First-principles data

HSE06 hybrid DFT run on rutile TiO2 (P42/mnm), Al on Ti's site next to F on O's site, charge +1, spin 1/2, about C1 symmetry, nucleus: O with 1 Al at 1.94 Å and 2 Ti at 2.16 to 2.17 Å, with the most spin finished: smallest-magnitude principal value of the ¹⁷O hyperfine tensor = 77.2 MHz, oxygen-17 hyperfine interaction tensor eigenvalue with the middle absolute value = 78.4 MHz, ¹⁷O HFC principal value Aii (greatest in magnitude) = -315 MHz, core spin-polarisation contribution to A_iso(¹⁷O) = 112 MHz
HSE06 hybrid DFT run on α-quartz SiO2 (P3221), C on Si's site next to interstitial K, charge 0, spin 1/2, about C1 symmetry, nucleus: O with 1 C at 1.38 Å, 1 Si at 1.64 Å and 1 K at 2.80 Å, 1.38 Å from the atom with the most spin finished: smallest-magnitude principal value of the ¹⁷O hyperfine tensor = 6.83 MHz, oxygen-17 hyperfine interaction tensor eigenvalue with the middle absolute value = 7.20 MHz, ¹⁷O HFC principal value Aii (greatest in magnitude) = -43.3 MHz, core spin-polarisation contribution to A_iso(¹⁷O) = 12.2 MHz
HSE06 hybrid DFT run on o-hafnia (#29), complex formed by a Mg dopant on a Hf site and a C dopant on an O site, charge +1, spin 1/2, on the O site with 3 Hf at a mean 2.10 Å, about C1 symmetry, nucleus: O with 4 Hf at 2.09 to 2.29 Å, 2.59 Å from the atom with the most spin (remark: the electron may be partly the host's own) finished: smallest-magnitude principal value of the ¹⁷O hyperfine tensor = -6.02 MHz, oxygen-17 hyperfine interaction tensor eigenvalue with the middle absolute value = -6.10 MHz, ¹⁷O HFC principal value Aii (greatest in magnitude) = -16.1 MHz, core spin-polarisation contribution to A_iso(¹⁷O) = 2.21 MHz
HSE06 hybrid DFT run on monoclinic ZrO2 (P21/c), F on O's site next to interstitial F, charge +1, spin 1/2, on the O site with 3 Zr at a mean 2.09 Å, about C1 symmetry, nucleus: O with 1 F at 2.09 Å and 3 Zr at 2.16 to 2.29 Å, with the most spin finished: smallest-magnitude principal value of the ¹⁷O hyperfine tensor = 72.4 MHz, oxygen-17 hyperfine interaction tensor eigenvalue with the middle absolute value = 72.8 MHz, ¹⁷O HFC principal value Aii (greatest in magnitude) = -294 MHz, core spin-polarisation contribution to A_iso(¹⁷O) = 105 MHz
HSE06 hybrid DFT run on cubic Y2O3 (Ia-3), N on O's site next to interstitial H, charge -1, spin 1/2, about C1 symmetry, nucleus: O with 4 Y at 2.22 to 2.29 Å, 2.25 Å from the atom with the most spin (remark: this charge is never the stable one) finished: smallest-magnitude principal value of the ¹⁷O hyperfine tensor = -10.4 MHz, oxygen-17 hyperfine interaction tensor eigenvalue with the middle absolute value = -10.8 MHz, ¹⁷O HFC principal value Aii (greatest in magnitude) = -20.6 MHz, core spin-polarisation contribution to A_iso(¹⁷O) = 2.02 MHz
HSE06 hybrid DFT run on rutile germania, complex formed by an O vacancy and a N dopant on an O site, charge 0, spin 1/2, about C2v symmetry, nucleus: O with 3 Ge at 1.87 to 1.93 Å, 1.87 Å from the atom with the most spin, mean of 4 alike (remark: this charge is never the stable one) finished: smallest-magnitude principal value of the ¹⁷O hyperfine tensor = -37.3 MHz, oxygen-17 hyperfine interaction tensor eigenvalue with the middle absolute value = -37.5 MHz, ¹⁷O HFC principal value Aii (greatest in magnitude) = -54.4 MHz, core spin-polarisation contribution to A_iso(¹⁷O) = 3.80 MHz
HSE06 hybrid DFT run on magnesia (MgO), vanadium dopant on a Mg site, charge +2, spin 1/2, about D4h symmetry, nucleus: O with 6 Mg at 2.06 to 2.12 Å, 4.68 Å from the atom with the most spin, mean of 8 alike finished: smallest-magnitude principal value of the ¹⁷O hyperfine tensor = -0.05 MHz, oxygen-17 hyperfine interaction tensor eigenvalue with the middle absolute value = -0.05 MHz, ¹⁷O HFC principal value Aii (greatest in magnitude) = -0.58 MHz, core spin-polarisation contribution to A_iso(¹⁷O) = 0.05 MHz
HSE06 hybrid DFT run on HfZrO4 (Pc), N on O's site next to N on O's site, polar orthorhombic phase, Hf and Zr in alternate (001) planes, charge +3, spin 1/2, on the O site with 2 Hf and 1 Zr at a mean 2.11 Å and the O site with 2 Hf and 2 Zr at a mean 2.19 Å, about C1 symmetry, nucleus: O with 2 Zr at 2.14 to 2.31 Å and 2 Hf at 2.19 Å, 4.39 Å from the atom with the most spin finished: smallest-magnitude principal value of the ¹⁷O hyperfine tensor = -1.63 MHz, oxygen-17 hyperfine interaction tensor eigenvalue with the middle absolute value = -1.70 MHz, ¹⁷O HFC principal value Aii (greatest in magnitude) = -5.25 MHz, core spin-polarisation contribution to A_iso(¹⁷O) = 0.90 MHz